At the r2SCAN+D3(BJ) level, MoReTiS₃Se₃ [Cm] shows an E_form of -0.9 eV per atom. According to MACE-MPA-0 (machine-learned potential), In₂Nb₃Hf [P1] has an E_form of 0.0 eV per atom. According to r2SCAN+D3(BJ), Sr₆GeN₂ [C2/m] has an E_form of -0.6 eV per atom. At the r2SCAN meta-GGA level, Zn₄Au₂Zr₃ [C2/m] shows an E_form of -0.5 eV per atom. At the DFT (PBEsol) level, La6AgIn5 [Cmmm] shows an E_form of -0.5 eV per atom. According to r2SCAN meta-GGA, AlRbSe₂ [Ama2] has an E_form of -1.3 eV per atom. At the HSE06 hybrid DFT level, Al₆B₂N₂As₅P [P1] (remark: doubtful: it includes the strain energy of another functional's geometry) shows an E_form of -0.4 eV per atom. According to PET-MAD-S 1.6 (machine-learned potential), Hf4Bi5Sb3 [Fmm2] has an E_form of -0.2 eV per atom. According to PET-OMat-S (machine-learned potential), HfCuInSe₃ [P2₁/m] has an E_form of -0.8 eV per atom. At the PET-OMAD-S (machine-learned potential) level, Ag₄HfSc [P4/mmm] shows an E_form of -0.2 eV per atom. According to DFT (PBEsol), PbCa [P4/mmm] has an E_form of -0.6 eV per atom. Experimentally, PbCa (P4/mmm) has a formation enthalpy of -28.6 kcal/mol (298 K). At the HSE06 hybrid DFT level, La2Cu4As2P [C2221] (remark: doubtful: it includes the strain energy of another functional's geometry) shows an E_form of -0.7 eV per atom. According to r2SCAN-L, FeKS₃ [R3̄m] has an E_form of -0.6 eV per atom. At the rVV10 level, ReWSe₄ [Pmmn] shows an E_form of -0.3 eV per atom. At the rev-vdW-DF2 level, a sheet of GaAlSe3 [C2/m] (1 layer) shows an E_form of -0.6 eV per atom. At the SevenNet-l3i5 (machine-learned potential) level, PdNiPt₂Zr₄ [Pm] shows an E_form of -0.8 eV per atom. At the MACE-MPA-0 (machine-learned potential) level, Ga₃B₂P₃Sb₂ [R3m] shows an E_form of 0.0 eV per atom. According to HSE06 hybrid DFT, ZrPdSi [P-62m] (remark: doubtful: it includes the strain energy of another functional's geometry) has an E_form of -1.1 eV per atom. At the AM05 level, Rh₁₄SiGe [Fmm2] (remark: doubtful: it includes the strain energy of another functional's geometry) shows an E_form of -0.1 eV per atom. According to rev-vdW-DF2, Ga₃AlS₄I₄ [Cm] (remark: doubtful: it includes the strain energy of another functional's geometry) has an E_form of -0.9 eV per atom. According to HSE06 hybrid DFT, GaAlY₄Ca₂O₂ [I4/mmm] has an E_form of -1.4 eV per atom. At the r2SCAN meta-GGA level, W₂MoBaSe₃ [P2₁/m] shows an E_form of -0.8 eV per atom. At the r2SCAN+D3(BJ) level, Al₂Ti₆PN [C2/m] shows an E_form of -0.9 eV per atom. According to DFT (PBEsol), Al₇Ni₄CoPt₂ [Pm] has an E_form of -0.7 eV per atom.